Simulation summary

At the r2SCAN level, Li1 Sc1 Se2 in R3̄m shows a hole mass (harmonic mean over directions) of 0.418 m_e.
At the r2SCAN level, Li1 Os1 Pb1 V1 in F4̄3m shows a hole mass (harmonic mean over directions) of 0.562 m_e.
According to PBEsol, Na4AuIBrCl in P2/m (remark: doubtful) has a hole mass (harmonic mean over directions) of 0.722 m_e.
At the PBEsol level, Ca1 Hg1 S3 Zn1 in P3m1 shows a hole mass (harmonic mean over directions) of 0.480 m_e.
At the r2SCAN+D3(BJ) level, ordered Mg₁.₅Zn₀.₅SiO₄ in R3̄m shows a hole mass (harmonic mean over directions) of 1.405 m_e.
At the N12 level, Na1 O2 Rb1 Zn1 in I4mm (remark: doubtful) shows a hole mass (harmonic mean over directions) of 2.240 m_e.
At the AM05 level, ordered Fr₃SeI₀.₅Br₀.₅ in P6̄m2 (remark: doubtful) shows a hole mass (harmonic mean over directions) of 3.909 m_e.
At the SCAN+rVV10 level, Al1 Ga1 Se3 Te1 Zn1 in P1 (remark: doubtful: the cell isn't fully relaxed) shows a hole mass (harmonic mean over directions) of 0.341 m_e.
At the r2SCAN+D4 level, O2 Sr1 Zn1 in R3̄m shows a hole mass (harmonic mean over directions) of 1.374 m_e.
At the rev-vdW-DF2 level, Mg2In2Se3Te2 in P-3m1 shows a hole mass (harmonic mean over directions) of 0.260 m_e, a shear modulus (Hill average) of 15.91 GPa, a Young's modulus (Hill average) of 40.76 GPa, an elastic constant C11 of 63.21 GPa and an elastic constant C12 of 25.36 GPa.
According to vdW-DF3-opt2, Hf1 S3 Se3 Zr2 in P3m1 has a hole mass (harmonic mean over directions) of 0.292 m_e.
At the LAK level, Cd1 Cr1 F6 In1 in P312 shows a hole mass (harmonic mean over directions) of 1.937 m_e and a largest spin moment on one atom of 2.849 μB.
According to r2SCAN, As1 Au1 Cs2 in Cmcm has a hole mass (harmonic mean over directions) of 0.992 m_e.
At the r2SCAN level, Al1 P1 S1 Se3 in P1 (remark: doubtful) shows a hole mass (harmonic mean over directions) of 0.879 m_e.
According to N12, Ca1 H6 Ir1 Rb1 in F4̄3m (remark: doubtful) has a hole mass (harmonic mean over directions) of 9.200 m_e.
At the r2SCAN level, Ba1 H1 Sb1 Zn1 in P3m1 shows a hole mass (harmonic mean over directions) of 0.228 m_e.
At the LDA level, Al1 Cd2 N4 P1 in Pmn2₁ shows a hole mass (harmonic mean over directions) of 1.260 m_e.
At the HSE06 level, Rb4STe in R-3m (remark: doubtful) shows a hole mass (harmonic mean over directions) of 2.547 m_e.
At the PBEsol+D3 level, ordered GaTe₀.₁₂₅Se₀.₈₇₅ in P3m1 shows a hole mass (harmonic mean over directions) of 0.267 m_e.
At the r2SCAN level, BaAg2SnS2Se2 in C2 shows a hole mass (harmonic mean over directions) of 0.420 m_e.
According to r2SCAN+D3(BJ)-ATM+SOC, BaScAgS2Se in Cmcm has a hole mass (harmonic mean over directions) of 0.534 m_e.
At the LDA level, ordered Li₃Sb₀.₅As₀.₅ in P4/mmm ((1+1) SL) shows a hole mass (harmonic mean over directions) of 0.304 m_e.
At the r2SCAN level, Li1 Na1 Te1 in P4/nmm shows a hole mass (harmonic mean over directions) of 0.536 m_e.
At the HLE17 level, FeRuGa6 in Pmn21 shows a hole mass (harmonic mean over directions) of 0.356 m_e.
At the mBJ level, Au2 Cd1 Si1 Te4 in I4̄ shows a hole mass (harmonic mean over directions) of 0.164 m_e.
At the PBEsol level, ordered In₀.₂Ga₀.₄Al₀.₄P in Imm2 shows a hole mass (harmonic mean over directions) of 0.287 m_e, a shear modulus (Hill average) of 45.09 GPa, a Young's modulus (Hill average) of 114.2 GPa, a Poisson's ratio (Hill average) of 0.266 and a Vickers hardness (empirical estimate) of 6.808 GPa.
At the PBEsol level, Al3 In1 N6 Sc2 in Pm shows a hole mass (harmonic mean over directions) of 0.511 m_e, a shear modulus (Hill average) of 151.5 GPa, a Young's modulus (Hill average) of 370.6 GPa, a highest zone-centre vibration of the computed cell of 709.8 cm⁻¹, a Poisson's ratio (Hill average) of 0.223 and a longitudinal speed of sound in a polycrystal of 9.105 km/s.
According to r2SCAN-L, Bi1 K2 Na1 in P6₃/mmc (remark: doubtful: the gap is so narrow that the bands may be inverted) has a hole mass (harmonic mean over directions) of 0.626 m_e.
At the r2SCAN+D3(BJ)-ATM level, Fr2 I6 In1 Lu1 in Fm3̄m shows a hole mass (harmonic mean over directions) of 0.494 m_e.
At the PBEsol level, ordered Cd₀.₅Zn₁.₅GeO₄ in R3̄m shows a hole mass (harmonic mean over directions) of 1.271 m_e, a shear modulus (Hill average) of 57.27 GPa, a Young's modulus (Hill average) of 155.1 GPa, an elastic constant C11 of 263.2 GPa and an elastic constant C12 of 137.7 GPa.
At the PBEsol level, BaMg3SnN4 in Cm (remark: doubtful) shows a hole mass (harmonic mean over directions) of 0.983 m_e.
According to PBEsol, AgBS2 in I-42d has a hole mass (harmonic mean over directions) of 0.705 m_e, a shear modulus (Hill average) of 21.52 GPa, a Young's modulus (Hill average) of 60.45 GPa, an elastic constant C11 of 154.1 GPa, an elastic constant C12 of 92.42 GPa and an elastic constant C13 of 88.21 GPa.